Calculated properties

TM predicts that the gallium bromide GaBr2 [C2/m] (remark: doubtful: it includes the strain energy of another functional's geometry) has a ΔEf of -0.89 eV per atom.

DFT (PBEsol) predicts that the Mg-Sc-Cu compound MgScCu2 [P4/mmm] has a ΔEf of -0.17 eV per atom.

MS2 predicts that the thallium lead gallium hydride TlPbGaH6 [P3m1] has a ΔEf of 0.32 eV per atom.

RPA@r²SCAN gives the yttrium gallium hydride YGaH6 [R-3m] a ΔEf of 0.02 eV per atom.

optB88-vdW predicts that the cadmium zinc selenide Cd3ZnSe4 [R3m] has a ΔEf of -0.60 eV per atom.

DFT (PBEsol) gives MgP2O6 [P-31m] a ΔEf of -2.34 eV per atom.

RPA@r²SCAN predicts that the Sc-Rh-Ir compound ScRhIr2 [P4/mmm] has a ΔEf of -0.63 eV per atom.

WC predicts that MgCd2S2Se [I-4m2] has a ΔEf of -0.89 eV per atom.

MACE-MPA-0 (machine-learned potential) predicts that the silver gold germanide Ag4Au4Ge [I4/mmm] has a ΔEf of -0.01 eV per atom.

HSE06 hybrid DFT gives the zirconium molybdenum nitride ZrMoN2 [Pmmn] (remark: doubtful: it includes the strain energy of another functional's geometry) a ΔEf of -0.97 eV per atom.

r2SCAN meta-GGA predicts that beta-TaNO [P21/c] has a ΔEf of -2.18 eV per atom.

r²SCAN+SOC predicts that LaSeS [Cm] has a ΔEf of -2.04 eV per atom.

SG4 predicts that Ba4Zn4SiGePb2 [Imm2] has a ΔEf of -0.38 eV per atom.

HSE06 hybrid DFT predicts that the Ir-Pd-In compound IrPdIn [C2/m] has a ΔEf of -0.23 eV per atom.

HSE06 hybrid DFT gives La2Ni3Sn [P-6m2] (remark: doubtful: it includes the strain energy of another functional's geometry) a ΔEf of -0.41 eV per atom.

r²SCAN+SOC predicts that the indium gallium aluminum antimonide In3GaAlSb5 [R3m] (remark: doubtful: it includes the strain energy of another functional's geometry) has a ΔEf of -0.23 eV per atom.